Crystal & Symmetry & Case & Theory & Strain perpendicular to the (001) plane [%] \\
\hline
Hg2SnSe4 & I-4 & -2% biaxial strain in the (001) plane & DFT (LDA) & 2.420 \\
Ru2Co2Cu3Al7 & P4mm, #99 & +1.6% biaxial strain in the (001) plane & DFT-PBE & -2.059 \\
MoSiC2 & P-4m2, #115 & +3% biaxial strain in the (001) plane & DFT-PBEsol & -2.940 \\
SrRuO3 & I4/mcm, #140 & -0.8% biaxial strain in the (001) plane & DFT-PBE & 0.639 \\
FeNi2 & I4/mmm, #139 & +2.4% biaxial strain in the (001) plane & DFT-PBEsol & -2.653 \\
Mn2GaAl2Ge & P4mm & -1.6% biaxial strain in the (001) plane & DFT-PBE & 0.822 \\
CuAu-I ordered In0.5Ga0.5As & - & -0.75% biaxial strain in the (001) plane & DFT-PBE & 0.708 \\
GaAl2PAs2 & I-4m2, #119 & +1% biaxial strain in the (001) plane & DFT-PBE & -0.947 \\